{"formula": "amorphous Hf₂Si₂O₅N₂ network", "case": "reaction Si-N + H2 → Si-H + H-N of one molecule with one Si-N bond, at one 1.74 Å bond picked as typical, with the attacked Si bonded to 1 O and 3 N, and the leaving N to 2 Si and 1 Hf at angles of 91° and 138° to the bond, with the molecule beside it, before it reacts", "xc": "r²SCAN+rVV10", "remark": "a learned potential made the glass", "distance between the attacked Si and the leaving N [Å]": 1.74, "distance from the molecule-derived attacking H to the attacked Si site [Å]": 3.62, "distance between the molecule's attacking and transferred hydrogen atoms [Å]": 0.76, "internuclear distance r from the migrating H to the leaving-group N [Å]": 2.82}